Simulation summary

Within GGA-PBEsol, Mn3Fe3Co2Ni2 (space group P4mm) (-0.75% biaxial strain in the (001) plane) (remark: doubtful) is found to have a mean atomic volume of 10.3 A^3/atom.
Within GGA-PBEsol, Ti3PdPt2Si3 (space group P3m1) is found to have a mean atomic volume of 16.9 A^3/atom.
Within SevenNet-l3i5 (machine-learned potential), V6N (space group P-31m) is found to have a mean atomic volume of 12.6 A^3/atom.
Within SevenNet-l3i5 (machine-learned potential), CsTlTcFCl5 (space group P42mc) is found to have a mean atomic volume of 30.1 A^3/atom.